[harmonic transition-state theory on RPBE//rev-vdW-DF2] the reaction HCOOH* → COOH* + H* on Ru(10-15) precovered with 2.4 Me-amd per nm², 1.69 nm² cell, Me-amd: N,N'-dimethylacetamidinate (remark: no saddle, as the path falls straight to the products): common logarithm of the rate constant of the back reaction in s⁻¹ per site, at 300 °C and unit coverages = 3.3